Computed values

Crystal	Case	Functional	Remark	Initial-state Zn 1s core-level binding energy shift relative to the Zn average in the defect-free film [eV]	Initial-state Zn 1s core-level binding energy shift relative to the same atom in the defect-free structure [eV]
amorphous mixed oxide of indium, gallium and zinc in the atomic proportions 1:3:2	Zn atom (bonded to 3 O and 1 H; to 4 O without the defect; 1.82 Å from the defect) at an O vacancy with one H 2.2 Å away (charge -1; as H on metal; the missing O was bonded to 3 Ga; the metals nearest to the vacant site are Ga at 1.6 Å, Ga at 1.6 Å, Ga at 2.5 Å, Ga at 3.2 Å and Ga at 3.3 Å)	r²SCAN	not checked against measurements; a learned potential made the glass; metals trap two of the electrons, and in HSE06 such forms are almost never as stable as charge +1; without the cell's charged background, about 0.2 eV higher per unit of positive charge; with the core hole its sign may differ	-0.04	0.38
amorphous indium zinc oxide with an atomic In:Zn ratio of 1:3	Zn atom (bonded to 4 O; 3.21 Å from the defect) at an O vacancy holding one H (charge -1; as H on metal; the missing O was bonded to 2 In and 1 Zn; nearest metals Zn at 1.9 Å, In at 2.1 Å, In at 2.2 Å, Zn at 2.6 Å and Zn at 2.9 Å)	r²SCAN	not checked against measurements; a learned potential made the glass; it may ionize in a larger cell; metals trap two of the electrons, and in HSE06 such forms are almost never as stable as charge +1; without the cell's charged background, about 0.2 eV higher per unit of positive charge; with the core hole its sign may differ	-0.12	0.03
amorphous In-Zn oxide (In:Zn = 1:2)	Zn atom (bonded to 4 O; 2.74 Å from the defect) at an O vacancy (charge 0; the missing O was bonded to 2 In and 2 Zn; nearest metals Zn at 1.7 Å, In at 2.1 Å, In at 2.1 Å, Zn at 2.7 Å and Zn at 3.3 Å)	r²SCAN	not checked against measurements; a learned potential made the glass; it may ionize in a larger cell; with the core hole its sign may differ	0.12	0.11
amorphous mixed oxide of indium, gallium and zinc in the atomic proportions 2:3:1	Zn atom (bonded to 4 O; to 5 O without the defect; 3.39 Å from the defect) at interstitial H (charge -1; as H on metal; nearest metals Ga at 1.7 Å, Zn at 1.8 Å, Ga at 2.7 Å, Ga at 3.1 Å and In at 3.2 Å)	r²SCAN	not checked against measurements; a learned potential made the glass; usually not the lowest form at this charge; without the cell's charged background, about 0.2 eV higher per unit of positive charge; with the core hole its sign may differ	0.24	0.19